TaNbMo2Co8 in P3m1 by RPBE -> density of states within about 0.4 eV of the Fermi energy 1.456 states/eV per atom, spin polarization near the Fermi level -8.20 %, maximum local spin moment 0.736 Bohr magnetons
PtCuAl2 in P4mm by EAM (force field) (remark: doubtful: it relaxed to a cell whose proportions differ from the given one's by over 8%; without LO-TO splitting) -> highest optical phonon frequency at Γ 294 1/cm
TlBiSe2 in R-3m by PBEsol0 -> calculated band gap 1.07 eV
GeSi2O6 in C2, +1% biaxial strain in the (001) plane by DFT-HSE06 -> calculated band gap 6.76 eV
TaMo2CN2 in Cm, +1.6% biaxial strain in the (100) plane, other dimensions held by DFT-PBEsol -> density of states within about 0.2 eV of the Fermi energy 0.303 states/eV per atom, E_strained − E_unstrained 13.40 meV per atom, average of the two in-plane principal stresses (tension taken as positive) 12.79 GPa
Zr4S5Se3 in Pm by DFT-PBE (remark: doubtful: it includes the strain energy of another functional's geometry) -> formation energy per atom -1.50 eV per atom
Cd4SSe2Te in P3m1 by PET-OMat-S (machine-learned potential) -> second-order elastic constant C44 13.60 GPa, ν (Hill average) 0.340, longitudinal wave velocity of the polycrystalline aggregate 3.496 km s⁻¹, polycrystalline transverse sound velocity 1.722 km s⁻¹, ΘD (elastic) 184.3 K
YSc2In2N5 in P-1 by DFT-PBEsol -> polycrystalline transverse sound velocity 4.129 km s⁻¹, ΘD (elastic) 590.5 K
BiFeO2S in P4mm by MACE-MPA-0 (machine-learned potential) (remark: not the ground state) -> cell volume per atom 16.8 A^3/atom
W2MoGe3Si3 in I4mm by PET-MAD-S 1.6 (machine-learned potential) -> cell volume per atom 14.2 A^3/atom
Na3ScF6 in Fm-3m, on the lattice of Na3AlF6 by DFT-r2SCAN (remark: doubtful: a control may not isolate what it is meant to, or may not be quite as described) -> me* 0.59 m0
YBiSc8Ga2N12 in C2/m by DFT-r2SCAN -> density of states within about 0.4 eV of the Fermi energy 0.106 states/eV per atom